When LiTaO3 in No. 160 is calculated with r2SCAN shifted to the HSE06 gap, the photon energy at which the direct absorption coefficient reaches 1 μm⁻¹ is 5.60 eV, the calculated E_onset − Eg is 1.01 eV, the photon energy at which the direct absorption coefficient reaches 10 μm⁻¹ is 5.68 eV, the direct contribution to the absorption coefficient at 589 nm is 0.00 per μm and the η_max of an ideal 0.5 μm thick solar cell (direct transitions only) is 0.0 %.
When C14H12MnNO3 in No. 2 is calculated with r2SCAN+rVV10 shifted to the HSE06 gap, the photon energy at which the direct absorption coefficient reaches 1 μm⁻¹ is 3.88 eV, the calculated E_onset − Eg is 0.00 eV, the photon energy at which the direct absorption coefficient reaches 10 μm⁻¹ is 3.88 eV, the direct contribution to the absorption coefficient at 589 nm is 0.00 per μm and the η_max of an ideal 0.5 μm thick solar cell (direct transitions only) is 0.1 %.
When TlGeCl3 in No. 11 is calculated with r2SCAN+rVV10 shifted to the HSE06 gap, the photon energy at which the direct absorption coefficient reaches 1 μm⁻¹ is 4.00 eV, the calculated E_onset − Eg is 0.03 eV, the photon energy at which the direct absorption coefficient reaches 10 μm⁻¹ is 4.32 eV, the direct contribution to the absorption coefficient at 589 nm is 0.00 per μm and the η_max of an ideal 0.5 μm thick solar cell (direct transitions only) is 0.0 %.
When NaNdP2S6 in No. 2 is calculated with r2SCAN shifted to the HSE06 gap (remark: 4f levels left out), the photon energy at which the direct absorption coefficient reaches 1 μm⁻¹ is 3.72 eV, the calculated E_onset − Eg is 0.14 eV, the photon energy at which the direct absorption coefficient reaches 10 μm⁻¹ is 4.18 eV, the direct contribution to the absorption coefficient at 589 nm is 0.00 per μm and the η_max of an ideal 0.5 μm thick solar cell (direct transitions only) is 0.5 %.
We ran r2SCAN+U shifted to the HSE06 gap on ZnCo3(P2O7)2 in No. 14 and found that its photon energy at which the direct absorption coefficient reaches 1 μm⁻¹ is 4.55 eV, its calculated E_onset − Eg is 0.18 eV, its photon energy at which the direct absorption coefficient reaches 10 μm⁻¹ is 6.54 eV, its direct contribution to the absorption coefficient at 589 nm is 0.00 per μm and its η_max of an ideal 0.5 μm thick solar cell (direct transitions only) is 0.0 %.
When C11H10O2 in No. 4 is calculated with r2SCAN+rVV10 shifted to the HSE06 gap, the photon energy at which the direct absorption coefficient reaches 1 μm⁻¹ is 3.57 eV, the calculated E_onset − Eg is 0.22 eV, the photon energy at which the direct absorption coefficient reaches 10 μm⁻¹ is 3.61 eV, the direct contribution to the absorption coefficient at 589 nm is 0.00 per μm and the η_max of an ideal 0.5 μm thick solar cell (direct transitions only) is 0.9 %.
When C6H14Cl4N4 in No. 58 is calculated with r2SCAN+rVV10 shifted to the HSE06 gap, the photon energy at which the direct absorption coefficient reaches 1 μm⁻¹ is 4.98 eV, the calculated E_onset − Eg is 0.02 eV, the photon energy at which the direct absorption coefficient reaches 10 μm⁻¹ is 5.15 eV, the direct contribution to the absorption coefficient at 589 nm is 0.00 per μm and the η_max of an ideal 0.5 μm thick solar cell (direct transitions only) is 0.0 %.
We ran r2SCAN shifted to the HSE06 gap on CaAgF3 in Pnma and found that its photon energy at which the direct absorption coefficient reaches 1 μm⁻¹ is 5.04 eV, its calculated E_onset − Eg is 0.82 eV, its photon energy at which the direct absorption coefficient reaches 10 μm⁻¹ is 7.08 eV, its direct contribution to the absorption coefficient at 589 nm is 0.00 per μm and its η_max of an ideal 0.5 μm thick solar cell (direct transitions only) is 0.0 %.
When C16H16ClNO2 in No. 2 is calculated with r2SCAN+rVV10 shifted to the HSE06 gap, the photon energy at which the direct absorption coefficient reaches 1 μm⁻¹ is 3.67 eV, the calculated E_onset − Eg is 0.03 eV, the photon energy at which the direct absorption coefficient reaches 10 μm⁻¹ is 3.90 eV, the direct contribution to the absorption coefficient at 589 nm is 0.00 per μm and the η_max of an ideal 0.5 μm thick solar cell (direct transitions only) is 0.7 %.
When CsNbSBr4 in C2 is calculated with r2SCAN+rVV10 shifted to the HSE06 gap, the photon energy at which the direct absorption coefficient reaches 1 μm⁻¹ is 2.88 eV, the calculated E_onset − Eg is 0.18 eV, the photon energy at which the direct absorption coefficient reaches 10 μm⁻¹ is 3.31 eV, the direct contribution to the absorption coefficient at 589 nm is 0.00 per μm and the η_max of an ideal 0.5 μm thick solar cell (direct transitions only) is 5.6 %.
We ran r2SCAN shifted to the HSE06 gap on Nd3NiAlS7 in No. 173 (remark: 4f levels left out) and found that its photon energy at which the direct absorption coefficient reaches 1 μm⁻¹ is 3.02 eV, its calculated E_onset − Eg is 0.10 eV, its photon energy at which the direct absorption coefficient reaches 10 μm⁻¹ is 3.12 eV, its direct contribution to the absorption coefficient at 589 nm is 0.00 per μm and its η_max of an ideal 0.5 μm thick solar cell (direct transitions only) is 4.0 %.
We ran r2SCAN+rVV10 shifted to the HSE06 gap on C26H27NO4 in No. 1 and found that its photon energy at which the direct absorption coefficient reaches 1 μm⁻¹ is 4.47 eV, its calculated E_onset − Eg is 0.01 eV, its photon energy at which the direct absorption coefficient reaches 10 μm⁻¹ is 4.66 eV, its direct contribution to the absorption coefficient at 589 nm is 0.00 per μm and its η_max of an ideal 0.5 μm thick solar cell (direct transitions only) is 0.0 %.